With r²SCAN+rVV10, we obtain for the reaction Hf* + F* + Ga(NMe2)3(g) → Hf(NMe2)* + GaF(NMe2)2(g) at a top Hf atom (originally bonded to 6 F) on HfF4 (-111) (1.78 nm² supercell) (remark: not checked against measurements) an energy change on ligand uptake of 0.01 eV.

Calculations on 1,3-CHD on Ru(0001) with 5.9 preadsorbed CH3 per nm² (1.02 nm² cell, chd: 1,3-cyclohexadiene) with rev-vdW-DF2 yield a net Bader charge of the adsorbate of -0.36 e, a change in work function due to adsorption of 0.08 eV and an upper end of the adsorbate's harmonic vibrational spectrum of 3135 cm⁻¹.

Calculations on the reaction Rh(EtCp)(cod)* → Rh(EtCp)* + cod* on Rh(111) precovered with 5.7 CO per nm² (1.57 nm² cell, cod: 1,5-cyclooctadiene) with r²SCAN+rVV10//rev-vdW-DF2 (remark: the same calculation in rev-vdW-DF2 missed its lab check on clean surfaces' barriers; the barrier may be too high, as the path starts above the reactants' lowest state; any barrier to entering the layer is left out; DFT didn't follow the whole path; the slab's lower magnetic state isn't used) yield a transition-state energy relative to the gas-phase reactant of -1.08 eV.

With r²SCAN+rVV10, we obtain for the band of the rock of CH2 bonded to C and N (mixed with the rock of CH3 bonded to C; the lower in wavenumber of 2 such; 2 modes per cell) at the reacting site before the step O-H* + (O)2Hf(NEtMe)2* → (O)3Hf(NEtMe)* + HNEtMe (earlier: Hf(NEtMe)4 binds at O-H and loses NEtMe as HNEtMe, then the grafted group loses NEtMe as HNEtMe to another O-H) on amorphous SiO2 surface carrying 4.1 × 10¹⁴ OH/cm² (1.5 nm² surface cell) (remark: not checked against measurements; one small patch, and a learned potential made the glass) an IR intensity per cell with the field normal to the surface of 0.2 km/mol.

With TASK, we obtain for Nb on Hf's site near the interface of monoclinic HfO2(001) on amorphous SiO2 (interface 2, 1.0 Å deep in monoclinic HfO2, 7 bonds to O) (remark: one site in one model; the same calculation in HSE06 missed its lab check) a U_eff = E(q+1) + E(q−1) − 2E(q) at q = 0 of 0.64 eV.

Calculations on a Ga atom (with a share of the trapped electrons; neighbours O at 1.82, 1.87 and 1.94 Å; nearest metal In at 2.59 Å; 2.11 Å from the defect) at an O vacancy holding one H (charge -1; as H on metal; the missing O was bonded to 2 In, 1 Ga and 1 Zn; nearest metals Zn at 2.0 Å, Ga at 2.1 Å, In at 2.3 Å, In at 2.5 Å and In at 3.2 Å) in non-crystalline In–Ga–Zn oxide with [In]:[Ga]:[Zn] = 3:1:1 with r2SCAN meta-GGA (remark: a learned potential made the glass; it may ionize in a larger cell; metals trap two of the electrons, and in HSE06 such forms are almost never as stable as charge +1) yield an additional s electron count in the atom's sphere compared with its defect-free value of 0.08.

With r2SCAN meta-GGA, we obtain for diffusion of the pair of substitutional Cu and a vacancy on Ni sites in bulk NiAl (remark: this method missed its lab check) a migration barrier Em of 2.82 eV.

With r²SCAN + one-dimensional multiphonon theory with HSE06 coupling, we obtain for the point defect N(i) in wurtzite aluminum nitride in P6_3mc (total magnetization (μB): 2 for q = +1, 1 for q = 0) (remark: from an extrapolated curve; other routes probably dominate; such values missed their lab check badly, and real capture can be far faster) a direct NMP electron capture cross section, 300 K, charge state +1 of 4.2e-22 cm².

With PBEsol ΔSCF on r²SCAN+rVV10 geometries, we obtain for a surface Co atom (bonded to H and 9 Co; level with the adsorbate-free surface's top heavy atom; one of 4 alike) beside the adsorbed product of the step SiH3* → SiH2* + H* (earlier: SiH4 dissociates at its bond to H) on pristine Co(0001) (areal coverage of 1.19 per square nanometer) (remark: its lab check passed, but had no case like this; its calibration, in a metal, may not carry over; the product may have lower forms; about the mean of a spin-split line) a Co 2p3/2 BE (vs. EF, one-point calibration to experiment) of 778.19 eV.

Calculations on the (Ta(Hf) + N(O)) complex in baddeleyite-type hafnia (O site, CN = 4 (Hf), d_avg = 2.20 Å, M = 0 μB (q = 0), 1 μB (q = -1)) with HISS yield a mass-weighted lattice relaxation ΔQ between the 0 and -1 charge states of 1.46 amu^½ Å and a ΔR_max between charge states 0 and -1 of 0.13 Å.

Calculations on the point defect Zn(Sn) in rutile tin dioxide in P4_2/mnm (charge 0, spin 1, about C2v symmetry, nucleus: Sn with 6 O at 2.03 to 2.08 Å, 3.59 Å from the atom with the most spin, mean of 4 alike) with HSE06 hybrid DFT (remark: a lower, rearranged state exists; the isotropic part lacks core polarization) yield a ¹¹⁹Sn isotropic hyperfine parameter of 8.97 MHz and an A_dip(¹¹⁹Sn) (A∥ = A_iso + 2A_dip) of -0.53 MHz.

Calculations on the band of the bend of SiH bonded to three C (6 modes per cell) beside the reacting site before the step SiH4(g) → SiH3* + H* (at two bonded surface atoms (bare Si and bare C)) on otherwise H-covered 4H-SiC(11-20) (1.1 nm² cell) with DFT (PBEsol) (remark: not checked against measurements; less sure, as it couples to atoms that were held; rough, from few k-points) yield an IR band intensity per simulation cell (sum over both field directions parallel to the surface) of 1800 km/mol.